DFT (PBE) gives the (110) face of 3C-carborundum (F-43m) (d_slab = 12.4 Å, hydrogen termination) a surface energy γ relative to the bulk crystal and gas-phase H2 of -0.091 J m⁻².
DFT (LDA) predicts that the (0001) face of ordered Sn0.5Ge0.5 (R-3m) (d_slab = 21.2 Å, hydrogen termination) (remark: doubtful: it includes the strain energy of another functional's geometry) has a surface energy γ relative to the bulk crystal and gas-phase H2 of 0.415 J m⁻².
PET-OMAD-S (machine-learned potential) predicts that the (001) face of elemental silicon (C2/m) (d_slab = 11.1 Å, hydrogen termination) has a surface energy γ relative to the bulk crystal and gas-phase H2 of -0.024 J m⁻².
DFT (PBEsol) gives the (0001) face of 4H-carbon (d_slab = 8.3 Å, hydrogen termination) a surface energy γ relative to the bulk crystal and gas-phase H2 of -0.993 J m⁻².
rSCAN gives the (11-20) face of ordered Si0.5Ge0.5 (R-3m) (d_slab = 5.9 Å, hydrogen termination) (remark: doubtful: it includes the strain energy of another functional's geometry) a surface energy γ relative to the bulk crystal and gas-phase H2 of 0.203 J m⁻².
DFT (r2SCAN) predicts that the (100) face of ordered Sn0.25Si0.25Ge0.5 (Pmn2_1) (d_slab = 10.3 Å, hydrogen termination) has a surface energy γ relative to the bulk crystal and gas-phase H2 of 0.275 J m⁻².
SevenNet-l3i5 (machine-learned potential) predicts that the (110) surface of Ge3Si (C2/m) (7.6 Å film, hydrogen-capped) has a surface energy γ relative to the bulk crystal and gas-phase H2 of 0.445 J m⁻².
PET-OMat-S (machine-learned potential) gives the (11-20) face of R8 germanium (d_slab = 17.3 Å, hydrogen termination) a surface energy γ relative to the bulk crystal and gas-phase H2 of 0.378 J m⁻².